DFT results

compound  space group  system  theory  result
Lu2ZrIn  P4/mmm, no. 123  -  DFT (PBEsol)  atomic volume 24 Å³/atom
Ti6Al2C  P-62m, no. 189  on the lattice of Ti6Ga2C  DFT-LDA  computed band-gap energy 0.0 eV